DFT results

Q: What does r2SCAN give for Ga3Zn2Sr (space group #191)?
A: The principal EFG component V_zz at the Sr site is 1.99 ×10²¹ V/m², the Sr-site field-gradient asymmetry parameter is 0.00, the size of the Sr NMR quadrupolar coupling C_Q is 14.7 MHz, the highest-frequency Sr NQR line is 2.44 MHz, the principal EFG component V_zz at the Zn site is -3.57 ×10²¹ V/m² and the Zn-site field-gradient asymmetry parameter is 0.00.

Q: What does r2SCAN+rVV10 shifted to the HSE06 gap give for VO3H (space group #11)?
A: The n(0) is 2.17, the ion-clamped dielectric constant is 4.69, the refractive index n (λ = 589 nm) is 2.26, the Δn (long-wavelength limit) is 0.218, the birefringence at 589 nm is 0.272 and the Abbe no. is 16.

Q: What does r2SCAN give for Cu3MgP2 (space group #12)?
A: The Cu 3d projected DOS at the Fermi level (states/eV per Cu atom) is 0.083 and the P 3p projected DOS at the Fermi level (states/eV per P atom) is 0.23.

Q: What does r2SCAN+rVV10 give for K3CsI4 (space group #13)?
A: The E_f is -1.7 eV/atom.

Q: What does r2SCAN+rVV10 give for C16H16ClNO2S2 (space group #7)?
A: The average Bader volume of C is 8.9 Å3, the average Bader volume of H is 6.3 Å3, the average Bader volume of O is 16.1 Å3, the average Bader volume of N is 10.5 Å3, the average Bader volume of S is 27.3 Å3 and the average Bader volume of Cl is 29.7 Å3.

Task: estimate the r2SCAN + SOC result for VPN3 (space group #38).
Answer: spin-only saturation magnetization μ₀M_s 0.17 T

Q: What does r2SCAN give for TiHf2N2 (space group #62)?
A: The NN Ti–N separation is 2.02 Å and the NN Hf–N separation is 2.20 Å.

Q: What does r2SCAN give for Ga2PdRhSr (space group #119)?
A: The NN Pd–Ga separation is 2.48 Å, the NN Rh–Ga separation is 2.48 Å and the NN Sr–Ga separation is 3.32 Å.